[harmonic transition-state theory on r²SCAN+rVV10//rev-vdW-DF2] the reaction HCOOH* → HCO* + OH* on Ru(10-15) precovered with 1.8 (EtCp) per nm², 1.69 nm² cell (remark: the same calculation in rev-vdW-DF2 missed its lab check on clean surfaces' barriers): log10 of the backward rate constant in s⁻¹ (300 °C, per site at unit coverages) = 0.0
[harmonic transition-state theory on rev-vdW-DF2] the reaction Ir(EtCp)(chd)* → Ir(cyclo[CH2CHCHCHCHCH])(EtCp)* + H* on Ir(111), chd: 1,3-cyclohexadiene (remark: this method missed its lab check on barriers; an adsorbate's ring lies on the surface, and has nearly left its metal): log10 of the backward rate constant in s⁻¹ (300 °C, per site at unit coverages) = -13.9
[harmonic transition-state theory on RPBE//rev-vdW-DF2] the reaction NH3* → NH2* + H* on Mo(321) precovered with 2.4 (Cp) per nm², 1.67 nm² cell (remark: the layer rearranges into a lower form than its reference; the layer has a lower arrangement that the search missed): log10 of the backward rate constant in s⁻¹ (300 °C, per site at unit coverages) = -5.4
[harmonic transition-state theory on rev-vdW-DF2] reaction Al(CH3)3Cl* + NiCl* → Al(CH3)2Cl* + Ni(CH3)Cl* on the Al-terminated NiAl(100) surface (remark: this method missed its lab check on barriers; the saddle has no imaginary mode on a rigid slab; close to its periodic image, so may depend on the cell's size): log10 of the backward rate constant in s⁻¹ (300 °C, per site at unit coverages) = 1.0
[harmonic transition-state theory on optB88-vdW//rev-vdW-DF2] reaction HfCp2(NH)* → HfCp2* + NH* on Hf/N-terminated HfN(100) (remark: the same calculation in rev-vdW-DF2 missed its lab check on barriers; the barrier may be far too high, as the path may not begin at the reactant's lowest pose): log10 of the backward rate constant in s⁻¹ (300 °C, per site at unit coverages) = 7.4
[harmonic transition-state theory on RPBE//rev-vdW-DF2] the reaction cyclo[C(CH2CH3)CH2CH2CH2CH]* → cyclo[C(CH2CH3)CH2CH2CHCH]* + H* on Rh(100): log10 of the backward rate constant in s⁻¹ (300 °C, per site at unit coverages) = 7.0, log10 of the reaction probability per collision from the gas (300 °C) = -8.3
[harmonic transition-state theory on RPBE//rev-vdW-DF2] bond scission in adsorbed SiBr2N(CH3)2 yielding SiBrN(CH3)2* + Br* on the Si/Ti-terminated (131) plane of the C54 polymorph of TiSi2 (Miller indices for a < b < c) (remark: a pose with a barely broken bond is lower; the path may not begin at the reactant's pose): log10 of the backward rate constant in s⁻¹ (300 °C, per site at unit coverages) = 7.1